At the harmonic transition-state theory on optB88-vdW//rev-vdW-DF2 level, decomposition of surface-bound Ir(cyclo-CCHCHCHCH) to adsorbed Ir and adsorbed cyclo-CCHCHCHCH on iridium (100) (remark: the same calculation in rev-vdW-DF2 missed its lab check on barriers; an adsorbate's ring lies on the surface, and has nearly left its metal) shows a log10 k_fwd (s⁻¹) at 200 °C of 8.0, a log10 k_fwd (s⁻¹) at 300 °C of 8.8 and a log10 k_fwd (s⁻¹) at 400 °C of 9.5. At the harmonic transition-state theory on RPBE//rev-vdW-DF2 level, the reaction AlH(dmap)* → AlH* + dmap* on Al-terminated Ni2Al3(10-11) (dmap: 1-dimethylamino-2-propoxide) (remark: DFT didn't follow the whole path) shows a log10 k_fwd (s⁻¹) at 200 °C of 3.8, a log10 k_fwd (s⁻¹) at 300 °C of 5.4, a log10 k_fwd (s⁻¹) at 400 °C of 6.6 and a log₁₀(k_−1/s⁻¹), reverse step, per site with θ = 1 for each reacting adsorbate, T = 300 °C of 4.5. According to harmonic transition-state theory on optB88-vdW//rev-vdW-DF2, the surface reaction AlClI3* → AlI3* + Cl* over η2-CuAl(001) (Al/Cu termination, b < c < a setting) (remark: the same calculation in rev-vdW-DF2 missed its lab check on barriers) has a log10 k_fwd (s⁻¹) at 200 °C of 12.3, a log10 k_fwd (s⁻¹) at 300 °C of 12.4, a log10 k_fwd (s⁻¹) at 400 °C of 12.4 and a log₁₀(k_−1/s⁻¹), reverse step, per site with θ = 1 for each reacting adsorbate, T = 300 °C of 11.5. According to harmonic transition-state theory on r2SCAN+rVV10//rev-vdW-DF2, N2O(ads) → NO(ads) + N(ads) on Rh(111) at a Cl precoverage of 6.0 nm⁻² (slab area 1.01 × 10⁻¹⁴ cm² per cell) (remark: the same calculation in rev-vdW-DF2 missed its lab check on clean surfaces' barriers; the barrier may be too high, as the path starts above the reactants' lowest state; the slab's lower magnetic state isn't used) has a log10 k_fwd (s⁻¹) at 200 °C of 4.7, a log10 k_fwd (s⁻¹) at 300 °C of 6.0, a log10 k_fwd (s⁻¹) at 400 °C of 6.9, a log₁₀(k_−1/s⁻¹), reverse step, per site with θ = 1 for each reacting adsorbate, T = 300 °C of -2.4 and a common logarithm of the reaction probability per surface collision from the gas phase at 300 °C, layer blocking not included of -4.0. At the harmonic transition-state theory on r2SCAN+rVV10//rev-vdW-DF2 level, the surface reaction CH3CH2CH2CH2* → CH3CH2CH2CH* + H* over ZrSi2(021), Si-terminated, axes c < a < b (remark: the same calculation in rev-vdW-DF2 missed its lab check on barriers) shows a log10 k_fwd (s⁻¹) at 200 °C of 2.4, a log10 k_fwd (s⁻¹) at 300 °C of 4.3, a log10 k_fwd (s⁻¹) at 400 °C of 5.6 and a log₁₀(k_−1/s⁻¹), reverse step, per site with θ = 1 for each reacting adsorbate, T = 300 °C of 5.9. At the harmonic transition-state theory on RPBE//rev-vdW-DF2 level, the reaction AlH3(N(CH3)3)* → AlH2(N(CH3)3)* + H* on Al-terminated RuAl(100) precovered with 3.1 (Cp) per nm² (slab area 1.61 × 10⁻¹⁴ cm² per cell) (remark: may be too fast, as any rise to the separated fragments isn't counted; the reactant is unbound in this method, so this means little) shows a log10 k_fwd (s⁻¹) at 200 °C of 2.4, a log10 k_fwd (s⁻¹) at 300 °C of 4.4 and a log10 k_fwd (s⁻¹) at 400 °C of 5.8. According to harmonic transition-state theory on r2SCAN+rVV10//rev-vdW-DF2, the reaction AlH3(N(CH3)3)* → AlH2(N(CH3)3)* + H* on Al-terminated θ-CuAl2(001) precovered with 2.2 Me-amd per nm² (1.83 nm² cell, Me-amd: N,N'-dimethylacetamidinate) (remark: the same calculation in rev-vdW-DF2 missed its lab check on clean surfaces' barriers; the layer has a lower arrangement that the search missed; the layer rearranges into a higher form than its reference, and a lower one may exist; may be too fast, as any rise to the separated fragments isn't counted) has a log10 k_fwd (s⁻¹) at 200 °C of 6.9, a log10 k_fwd (s⁻¹) at 300 °C of 8.1, a log10 k_fwd (s⁻¹) at 400 °C of 8.9 and a common logarithm of the reaction probability per surface collision from the gas phase at 300 °C, layer blocking not included of 0.0. At the harmonic transition-state theory on r2SCAN+rVV10//rev-vdW-DF2 level, loss of the cyclo-CCHCHCHCH ligand from Ru(cyclo-CCHCHCHCH)(CH3)(CO)2* to the Ru(0001) surface, leaving Ru(CH3)(CO)2* (remark: the same calculation in rev-vdW-DF2 missed its lab check on barriers; a ligand is bound by another atom than usual; an adsorbate's ring lies on the surface, and has nearly left its metal) shows a log10 k_fwd (s⁻¹) at 200 °C of 2.2, a log10 k_fwd (s⁻¹) at 300 °C of 4.0 and a log10 k_fwd (s⁻¹) at 400 °C of 5.4. At the harmonic transition-state theory on RPBE//rev-vdW-DF2 level, splitting of Al(CH3)* into Al* and CH3* on the Al-terminated (100) facet of NiAl (remark: only an estimate, as no saddle converged) shows a log10 k_fwd (s⁻¹) at 200 °C of 0.0, a log10 k_fwd (s⁻¹) at 300 °C of 2.0, a log10 k_fwd (s⁻¹) at 400 °C of 3.4 and a log₁₀(k_−1/s⁻¹), reverse step, per site with θ = 1 for each reacting adsorbate, T = 300 °C of 2.5. According to harmonic transition-state theory on rev-vdW-DF2, the reaction Ti(CH3)2Cp2* → Ti(CH3)Cp2* + CH3* on Si-terminated C54-TiSi2(111) precovered with 17.6 Ti per nm² (1.82 nm² cell) (remark: this method missed its lab check on clean surfaces' barriers; the program warned about an electronic state; it may split as it lands; a lower path, on which other bonds change too, may exist; only an estimate, as no saddle converged; may be too fast, as any rise to the separated fragments isn't counted) has a log10 k_fwd (s⁻¹) at 200 °C of 9.6, a log10 k_fwd (s⁻¹) at 300 °C of 10.4 and a log10 k_fwd (s⁻¹) at 400 °C of 11.0. According to harmonic transition-state theory on RPBE//rev-vdW-DF2, the reaction CH3C(C)NH2* → CH2C(C)NH2* + H* on Co/Si-terminated CoSi2(110) (remark: the barrier may be too low, as DFT didn't follow the whole path) has a log10 k_fwd (s⁻¹) at 200 °C of -2.4, a log10 k_fwd (s⁻¹) at 300 °C of -0.1, a log10 k_fwd (s⁻¹) at 400 °C of 1.6 and a log₁₀(k_−1/s⁻¹), reverse step, per site with θ = 1 for each reacting adsorbate, T = 300 °C of 10.4. According to harmonic transition-state theory on RPBE//rev-vdW-DF2, the reaction SiCl4* → SiCl3* + Cl* on Si-terminated PtSi(011) (axes b < a < c) precovered with 5.1 F per nm² (1.58 nm² cell) (remark: the surface itself rearranges; the layer rearranges into a higher form than its reference, and a lower one may exist; may be too fast, as any rise to the separated fragments isn't counted; the reactant is unbound in this method, so this means little) has a log10 k_fwd (s⁻¹) at 200 °C of -13.8, a log10 k_fwd (s⁻¹) at 300 °C of -9.2 and a log10 k_fwd (s⁻¹) at 400 °C of -6.0. At the harmonic transition-state theory on optB88-vdW//rev-vdW-DF2 level, the decomposition of surface-bound N2H4 to surface-bound NH2NH and H on Mo(110) with 2.7 coadsorbed N(CH3)2 per nm² (slab area 1.12 × 10⁻¹⁴ cm² per cell) (remark: the same calculation in rev-vdW-DF2 missed its lab check on clean surfaces' barriers) shows a log10 k_fwd (s⁻¹) at 200 °C of 9.2, a log10 k_fwd (s⁻¹) at 300 °C of 9.8, a log10 k_fwd (s⁻¹) at 400 °C of 10.3 and a log₁₀(k_−1/s⁻¹), reverse step, per site with θ = 1 for each reacting adsorbate, T = 300 °C of -3.4. At the harmonic transition-state theory on r2SCAN+rVV10//rev-vdW-DF2 level, the reaction Al(CH3)3* + WO2Cl2* → Al(CH3)3Cl* + WO2Cl* on W(110) (remark: the same calculation in rev-vdW-DF2 missed its lab check on barriers; a pose with a barely broken bond is lower; close to its periodic image, so may depend on the cell's size; only an estimate, as no saddle converged; further bonds break past the saddle) shows a log10 k_fwd (s⁻¹ per site, unit coverages) at 200 °C of -6.3, a log10 k_fwd (s⁻¹ per site, unit coverages) at 300 °C of -2.9 and a log10 k_fwd (s⁻¹ per site, unit coverages) at 400 °C of -0.5. According to harmonic transition-state theory on RPBE//rev-vdW-DF2, the reaction Pt(CH3)2(cod)* + O* → Pt(CH3)2* + cyclo[CH(O)CH2CH2CHCHCH2CH2CH]* on Pt(111) (cod: 1,5-cyclooctadiene) (remark: only an estimate, as no saddle converged) has a log10 k_fwd (s⁻¹ per site, unit coverages) at 200 °C of 2.4, a log10 k_fwd (s⁻¹ per site, unit coverages) at 300 °C of 4.7, a log10 k_fwd (s⁻¹ per site, unit coverages) at 400 °C of 6.4 and a log₁₀(k_−1/s⁻¹), reverse step, per site with θ = 1 for each reacting adsorbate, T = 300 °C of -0.9. According to harmonic transition-state theory on optB88-vdW//rev-vdW-DF2, the SiH2Cl2* → SiHCl2* + H* step on Si-terminated Mo3Si(110) at a N(CH3)2 precoverage of 3.7 nm⁻² (slab area 1.35 × 10⁻¹⁴ cm² per cell) (remark: the same calculation in rev-vdW-DF2 missed its lab check on clean surfaces' barriers; the layer rearranges into a higher form than its reference, and a lower one may exist; the search may have missed a lower arrangement of the layer) has a log10 k_fwd (s⁻¹) at 200 °C of 10.3, a log10 k_fwd (s⁻¹) at 300 °C of 10.8, a log10 k_fwd (s⁻¹) at 400 °C of 11.2, a log₁₀(k_−1/s⁻¹), reverse step, per site with θ = 1 for each reacting adsorbate, T = 300 °C of 12.8 and a common logarithm of the reaction probability per surface collision from the gas phase at 300 °C, layer blocking not included of 0.0. According to harmonic transition-state theory on RPBE//rev-vdW-DF2, the reaction Ni(CH2CHCH2)(Cp)* → Ni(CH2CHCH)(Cp)* + H* on Si-terminated NiSi2(111) precovered with 5.2 H per nm² (slab area 1.15 × 10⁻¹⁴ cm² per cell) (remark: may be too fast, as any rise to the separated fragments isn't counted) has a log10 k_fwd (s⁻¹) at 200 °C of 2.3, a log10 k_fwd (s⁻¹) at 300 °C of 4.3, a log10 k_fwd (s⁻¹) at 400 °C of 5.6 and a common logarithm of the reaction probability per surface collision from the gas phase at 300 °C, layer blocking not included of -13.2. According to harmonic transition-state theory on RPBE//rev-vdW-DF2, HfH(NH)Cl* → HfHCl* + NH* on Hf/N-terminated HfN(100) has a log10 k_fwd (s⁻¹) at 200 °C of -11.8, a log10 k_fwd (s⁻¹) at 300 °C of -7.4, a log10 k_fwd (s⁻¹) at 400 °C of -4.4 and a log₁₀(k_−1/s⁻¹), reverse step, per site with θ = 1 for each reacting adsorbate, T = 300 °C of 6.5. At the harmonic transition-state theory on optB88-vdW//rev-vdW-DF2 level, the reaction WO2Cl2* → WO2Cl* + Cl* on Si-terminated tetragonal WSi2(112) precovered with 4.0 N(CH3)2 per nm² (slab area 1.24 × 10⁻¹⁴ cm² per cell) (remark: the same calculation in rev-vdW-DF2 missed its lab check on clean surfaces' barriers; the surface itself rearranges; the layer rearranges into a higher form than its reference, and a lower one may exist; the saddle has no imaginary mode on a rigid slab; may be too fast, as any rise to the separated fragments isn't counted) shows a log10 k_fwd (s⁻¹) at 200 °C of 4.1, a log10 k_fwd (s⁻¹) at 300 °C of 5.6 and a log10 k_fwd (s⁻¹) at 400 °C of 6.6.